Calculated properties

Task: estimate the DD-PBE0 on HSE06 geometries result for a manganese atom occupying a silicon lattice site (Mn_{Si}) in beta-Si3N4 (charge -1, spin 2, about Cs symmetry, nucleus: Si with 4 N at 1.67 to 1.75 Å, 3.08 Å from the atom with the most spin, mean of 4 alike) (remark: the isotropic part lacks core polarization).
Answer: Fermi-contact hyperfine coupling a for silicon-29 -4.36 MHz and ²⁹Si dipolar hyperfine coupling T (A∥ = a_iso + 2T) -0.56 MHz

Q: What does optB88-vdW//rev-vdW-DF2 give for the reaction RuH2(PF3)4* → RuH2(PF3)3* + PF3* on Ru/Si-terminated CsCl-type RuSi(110) (remark: the same calculation in rev-vdW-DF2 missed its lab check)?
A: The E_a from the adsorbed reactant is 0.16 eV and the saddle-point energy with respect to the gaseous reactant is -0.81 eV.

Q: What does rev-vdW-DF2 give for single Nb atom on free-standing monolayer 1H-TaS2 with a single Ta vacancy (remark: the same calculation in r2SCAN+rVV10 missed its lab check)?
A: The binding energy at the most stable site, relative to the free atom (positive = bound) is 12.80 eV, the energy relative to bulk Nb at its deepest site is -5.46 eV and the energy of the lowest-energy site referenced to the adatom on the pristine sheet is -5.92 eV.

Q: What does HSE06 give for interstitial H in amorphous In-Ga-Zn oxide (In:Ga:Zn = 5:1:6) (162-atom sample no. 5) (remark: a learned potential made the glass; not checked against measurements; the RPA puts such levels lower in energy; the trap may ionise in a larger cell)?
A: The E_C − ε(+1/-1) with each charge state at its lowest-energy site is -0.58 eV.

Q: What does r2SCAN+rVV10 give for a 5-atom Ag cluster on bare TiN(111), ending in Ti (lowest form found, unreacted with the surface) (remark: this method missed its lab check; a larger cell may hold a lower, longer shape; the program warned about an electronic state; the slab's magnetism may be an artefact)?
A: The E_(N−1) + E_1 − E_N (adsorbed clusters and isolated adatom) is 0.27 eV.

Q: What does r2SCAN give for a carbon atom occupying an arsenic lattice site (C_{As}) in zinc-blende BAs (in its lowest form at each charge) (remark: not checked against measurements)?
A: The relaxation volume ΔV_rel of the -1 charge state, Fermi energy at the valence band edge is -17.0 Å^3, the relaxation volume at charge -1, Fermi level at the bottom of the conduction band is -15.9 Å^3, the ∂E^f/∂ε_biax, (001) plane, tensile ε > 0, q = -1, E_F = VBM is 229 meV/% and the dE^f/dε under [110] uniaxial tension, charge state -1, E_F = E_V is 113 meV/%.

Task: estimate the r2SCAN molecular dynamics result for one impact of a neutral 15 eV He atom on uncovered W(100) substrate (incident along the normal, on a line that passes 1.86 Å from W at the top and 1.99 Å from W at the top, slab at 0 K, depths below the host's highest atom, negative above it) (remark: one trajectory, not a mean).
Answer: projectile kinetic energy at 17.4 fs 6.37 eV, projectile kinetic energy at 20.8 fs 6.10 eV, projectile kinetic energy at 22.8 fs 0.26 eV, projectile kinetic energy at 30.5 fs 3.89 eV, projectile kinetic energy at 41.7 fs 9.17 eV and projectile kinetic energy at 50.5 fs 10.99 eV

Q: What does r2SCAN give for the (9 -1 2)/(0 1 -5) asymmetric GB (θ = 91°) of MoSi2 (C11b)?
A: The largest Voronoi-vertex distance to the nearest nucleus is 2.18 angstrom.

Task: estimate the r2SCAN-D4//ωB97X-D3(BJ) result for the gas-phase ion-pair formation e⁻ + TiCl3(OMe) → TiCl3⁻ + OCH3⁺ (rearranged) + e⁻ (remark: not checked against measurements).
Answer: thermodynamic threshold (T = 0 K) 9.76 eV

Task: estimate the r2SCAN-D4/SMD//B3LYP-D4 result for the aqueous cleavage of the Al-N bond of [Al(OH)3-NH2]⁻ (a cluster model of AlN in an alkali) by F⁻ (3 further explicit waters, etchant at 1 mol/L, a path on which the metal first binds the new group) (remark: this method missed its lab check; the change with temperature is unreliable; continuum solvation is poor at so high a charge; the metal has fewer neighbors than in many solids, so may react far more easily than its film; the metal may hold too few waters; ωB97M-V's barriers on metals are below measured ones).
Answer: log₁₀(k_TST/s⁻¹) per bond (80 °C, [etchant] = 1 M) 7.0

Q: What does r2SCAN give for a substitutional chlorine impurity (Cl_O) in amorphous In-Ga-Zn-O of composition In:Ga:Zn = 2:1:2 (remark: a learned potential made the glass; not checked against measurements; some of its traps are shallow in r2SCAN, and may ionise in a larger cell)?
A: The site-to-site standard deviation of the +1/-1 thermodynamic transition level is 0.51 eV.

Q: What does HSE06 give for the O-site N dopant in a-InGaZnO4 (270 K/ps quench) (at an O site originally bonded to Ga at 1.84 Å, Zn at 1.98 Å, Zn at 2.15 Å, In at 2.20 Å) (remark: a learned potential made the glass; not checked against measurements, and a related check on crystals missed; a single hole may be bound too weakly; one site in one model)?
A: The effective electron correlation energy (U) is 0.22 eV.

Task: estimate the a collision-limit estimate on PBE0-D3(BJ) result for the gas-phase reaction Zn(OiPr)2 → Zn(OiPr) + OiPr (remark: not checked against measurements).
Answer: log10 of the upper-bound first-order rate constant (s⁻¹) in the high-pressure limit at 200 °C -17.7, log10 of the upper-bound first-order rate constant (s⁻¹) in the high-pressure limit at 300 °C -11.1 and log10 of the upper-bound first-order rate constant (s⁻¹) in the high-pressure limit at 400 °C -6.5

Q: What does rev-vdW-DF2 give for adsorbed N2O on Ru(0001) (remark: some starts fell apart, so it may be short-lived)?
A: The minimum adsorbate–surface N–Ru distance is 1.99 angstrom, the minimum adsorbate–surface O–Ru distance is 2.07 angstrom, the d(N–N) in the adsorbate is 1.37 angstrom and the internal N-O bond length of the adsorbate is 1.37 angstrom.

Q: What does optB88-vdW//rev-vdW-DF2 give for the reaction HCOOH* + F* → HCOO* + HF* on Mo(321) (remark: the same calculation in rev-vdW-DF2 missed its lab check)?
A: The activation energy relative to the separately adsorbed reactants is 0.76 eV.

Task: estimate the ωB97X-D3(BJ) result for gaseous BMe(NEt2)⁺ (singlet, cation of: (diethylamido)(methyl)boron).
Answer: Hirshfeld atomic charge of B 0.39 e, Hirshfeld charge of the methyl ligand 0.16 e and total Hirshfeld charge of the N(C2H5)2 fragment 0.45 e

Q: What does r2SCAN give for an aluminum interstitial (Al_{i}) in HfZrO4 in Cmmm (remark: the spin is unsure; a lower state may be missing)?
A: The N_unpaired (q = +3) is 0.0 and the N_unpaired (q = +2) is 1.

Task: estimate the HSE06-D3//r2SCAN+rVV10 result for HfBr4 adsorbed on Si-CH3-terminated a-SiO2 (4.1 Si-CH3 nm⁻²) (coverage 0.69 per nm², intact) (remark: not checked against measurements; one small patch, and a learned potential made the glass).
Answer: electronic adsorption energy ΔE_ads, exothermic negative -1.11 eV

Task: estimate the PBEsol result for Ge in Fd-3m (in tension along [210], other stresses relaxed).
Answer: tensile Cauchy stress σ at a strain of 15% 11.1 GPa, tensile Cauchy stress σ at a strain of 17.5% 11.5 GPa, tensile Cauchy stress σ at a strain of 20% 11.5 GPa and tensile Cauchy stress σ at a strain of 22.5% 10.7 GPa

Q: What does r2SCAN give for an O atom (bonded to 2 Ga and 1 Zn; 2.79 Å from the defect) at an O vacancy holding two H (charge +2; as one H on metal and a hydroxyl; the missing O was bonded to 2 Ga and 1 Zn; nearest metals Ga at 1.9 Å, Ga at 2.0 Å, Zn at 2.9 Å, Ga at 3.3 Å and Ga at 3.3 Å) in amorphous In-Ga-Zn oxide (In:Ga:Zn = 1:3:2) (remark: such values missed their lab check; a learned potential made the glass)?
A: The ¹⁷O quadrupolar coupling constant C_Q is 5.12 MHz and the asymmetry parameter η of the electric field gradient tensor is 0.30.

Q: What does r2SCAN give for Ru at the Σ13 (510)[001] symmetric tilt grain boundary in fcc Cu (one solute atom per 0.98 nm²) (remark: not checked against measurements)?
A: The ΔE_seg,FS from substitutional bulk Cu, minimum-energy site on either fracture surface, negative if bound is -0.04 eV.

Q: What does r2SCAN+rVV10//rev-vdW-DF2 give for CH3CH(a) → CH2CH(a) + H(a) on CoAl(110)-Al/Co (remark: the same calculation in rev-vdW-DF2 missed its lab check; the slab's lower magnetic state isn't used)?
A: The E_a from the adsorbed reactant is 0.36 eV.

Q: What does RPBE give for B2H6 adsorbed on bare Ir(111) (coverage 0.98 per nm², reacted: split into B2H3 (on Ir) and 3 × H (on Ir), 4 B-H bonds opened) (remark: the same calculation in r2SCAN+rVV10 missed its lab check)?
A: The energy of reactive adsorption from the gas phase, negative for exothermic adsorption is -1.88 eV.

Task: estimate the HSE06-D3(BJ)//r2SCAN+rVV10 result for the reaction C2H2(g) → C2H2* (addition to dangling bonds; one C atom bonds to each site) at an atom of a step's edge and the lower terrace's nearest (bare Si and bare C) on otherwise hydrogen-covered (000-1) face of 4H-SiC with bilayer steps (2.62 nm² cell) (remark: not checked against measurements).
Answer: E(product) − E(separated reactants) -5.11 eV